{"formula": "LaYTi2O6", "sg": "No. 26", "xc": "r2SCAN+U", "largest local spin moment inside an integration sphere [Bohr magnetons]": 0.66, "energy of the lowest competing magnetic order relative to the lowest altermagnetic order [meV per magnetic atom]": -3.0}
{"formula": "Y6ZnAl", "sg": "No. 139", "xc": "r2SCAN", "largest local spin moment inside an integration sphere [Bohr magnetons]": 0.36}
{"formula": "Ce2HfTaN5", "sg": "No. 36", "xc": "r2SCAN", "largest local spin moment inside an integration sphere [Bohr magnetons]": 0.79, "avg. spin splitting (VBM − 1 eV to VBM) [eV]": 0.007, "mean spin splitting ⟨ΔE_s⟩ of the empty bands (lowest 1 eV) [eV]": 0.012, "maximum spin polarisation of the current [%]": 40}
{"formula": "orthorhombic LaCrO3", "xc": "r2SCAN+U", "largest local spin moment inside an integration sphere [Bohr magnetons]": 2.37, "avg. spin splitting (VBM − 1 eV to VBM) [eV]": 0.017, "mean spin splitting ⟨ΔE_s⟩ of the empty bands (lowest 1 eV) [eV]": 0.008, "energy of the lowest competing magnetic order relative to the lowest altermagnetic order [meV per magnetic atom]": 9.0, "measured": "ordered moment 2.5 μB (orthorhombic perovskite, for Cr, neutron diffraction)"}